Calculated properties

formula	space group	theory	calculated band-gap energy [eV]
triclinic C6H9N15O4	#2	r2SCAN+rVV10	1.34
monoclinic AuHgKS2	#13	hybrid DFT (HSE06)	2.43
cubic CdMg3Po4	#215	hybrid DFT (HSE06)	1.42
trigonal AlGa2Pt2	#164	DFT (r2SCAN)	0.00